Task: estimate the HSE06 result for the orthorhombic ZnVO3(001) surface (space group Pnma, #62) (7.5 Å thick film) (remark: doubtful: it includes the strain energy of another functional's geometry).
Answer: surface energy 1.07 J/m2

Q: What does HSEsol give for the tetragonal BaSr2Sc2O6(101) surface (space group I4/mmm, #139) (12.0 Å thick film)?
A: The computed band gap is 3.90 eV.

Q: What does r2SCAN give for a neutral La vacancy in SrLaTi2O6 (space group I-42m) (40-atom cell) (remark: doubtful: the average over energy may be far from the value at the Fermi level itself, and can even change the other way)?
A: The density of states within about 0.4 eV of the Fermi level is 0.180 states/eV per atom.

Q: What does PBEsol give for a substitutional K impurity at the Li site (site 1 of 2) in triclinic Li3IrO4 (space group P-1, #2) (1 of 18 replaced)?
A: The net spin moment of the cell is 0.000 μB and the largest spin moment on one atom is 0.824 μB.

Task: estimate the LDA result for the (100) surface of Cs2TiBr5I (space group I4mm) (3.8 Å film).
Answer: electron affinity 4.79 eV

Task: estimate the r2SCAN result for a substitutional Fe impurity at the Cu site in cubic SrCu4Sn (space group F-43m, #216) (1 of 16 replaced).
Answer: lattice constant a 7.379 Å, mean distance from the doped site to its 6 nearest neighbours 2.598 Å and change in volume per atom 0.612 %

Q: What does PBEsol give for a substitutional vanadium impurity at the Hf site in tetragonal Hf2MoPt (space group P4/mmm, #123) (1 of 16 replaced)?
A: The density of states within about 0.4 eV of the Fermi level is 0.649 states/eV per atom.

Q: What does r2SCAN give for monoclinic Cu5Se2O (space group P21/m, #11)?
A: The density of states within about 0.4 eV of the Fermi level is 0.359 states/eV per atom.

Task: estimate the MACE-MPA-0 (machine-learned potential) result for orthorhombic SnSeTe (space group Pnma, #62).
Answer: volume 34.7 Å³/atom

Task: estimate the LDA result for monoclinic Sb2TeSe2 (space group C2/m, #12) (remark: doubtful: it includes the strain energy of another functional's geometry).
Answer: energy of mixing from Sb2Te3 and Sb2Se3 in the R-3m structure -7.702 meV/atom

Task: estimate the r2SCAN result for a substitutional Zr impurity at the Sc site in tetragonal LaSc2Ga2 (space group I4/mmm, #139) (1 of 10 replaced).
Answer: lattice constant a 4.433 Å, lattice constant c 12.30 Å, mean distance from the doped site to its 8 nearest neighbours 2.985 Å and change in volume per atom -0.130 %

Task: estimate the SevenNet-0 (machine-learned potential) result for a neutral vanadium monovacancy in orthorhombic Ti3VN4 (space group Cmmm, #65) (32-atom cell, μ_i = μ_i(pure element)).
Answer: formation energy 2.21 eV

Task: estimate the SCAN result for neutral antisite Al on the Cr sublattice in orthorhombic CrAl (space group Imma, #74) (36-atom supercell) (remark: doubtful).
Answer: density of states within about 0.4 eV of the Fermi level 0.582 states/eV per atom, spin polarisation near the Fermi level -7.14 %, net spin moment of the cell 13.89 μB and largest spin moment on one atom 2.297 μB

Q: What does r2SCAN+SOC give for a neutral Rh-on-Pt antisite in Sc2Rh4Pt2B (space group I4/mmm) (36-atom cell, from the pure elements) (remark: doubtful: it includes the strain energy of another functional's geometry)?
A: The formation energy is 0.50 eV.

Task: estimate the HSE06 result for the stannite Ag2CdGeSe4(100) surface (space group I-42m, #121) (5.9 Å thick film).
Answer: mean distance to the nearest neighbour 2.412 Å, distance between the film's outermost nuclei 5.841 Å and shortest distance between two atoms 2.284 Å

Task: estimate the LDA result for a two-dimensional (2D) nanosheet of monoclinic ordered GaSe0.5S0.5 (space group Pm, #6) (number of layers: 2).
Answer: ionization potential 5.70 eV